Q: What does PBEsol give for yttrium fluoroselenide in P4/nmm, no. 129?
A: The hole mass (harmonic mean over directions) is 0.414 m_e, the shear modulus (Hill average) is 54.48 GPa, the Young's modulus (Hill average) is 138.6 GPa, the elastic constant C11 is 167.3 GPa and the elastic constant C12 is 72.34 GPa.

Task: estimate the SevenNet-l3i5 (machine-learned potential) result for Rb3Cd2Cl7 in I4/mmm.
Answer: bulk modulus 21 GPa

Task: estimate the PBEsol result for Ir3NiB3 in R-3, no. 148.
Answer: formation energy -0.20 eV/atom

Task: estimate the PBEsol result for the BaPt2Al2(100) surface in P4/nmm, no. 129 (11.1 Å slab).
Answer: density of states within about 0.2 eV of the Fermi level 0.532 states/eV per atom

Q: What does PBEsol give for Zr8Sn in I4/mmm, no. 139?
A: The elastic constant C33 is 123.3 GPa, the elastic constant C44 is 63.42 GPa, the Poisson's ratio (Hill average) is 0.334, the longitudinal speed of sound in a polycrystal is 4.661 km/s, the transverse speed of sound in a polycrystal is 2.328 km/s and the elastic Debye temperature is 277.6 K.

Task: estimate the PBEsol result for the CaHfNi2(110) surface in P4/mmm, no. 123 (6.8 Å slab).
Answer: work function 3.32 eV

Q: What does r²SCAN+D3(BJ) give for Sb4Sc3BiSe6Te6 in Pm?
A: The hole mass (harmonic mean over directions) is 0.794 m_e and the energy of mixing from Sb2Sc2Se3Te3 and Sb2Bi2Se3Te3 in the R3m structure is 12.55 meV/atom.

Task: estimate the SG4 result for a neutral vacancy on the silicon sublattice (VSi) (site 6 of 7) in GeSi13 in Imm2, no. 44 (70-atom cell, Ge-rich growth conditions) (remark: doubtful: it includes the strain energy of another functional's geometry).
Answer: formation energy 3.17 eV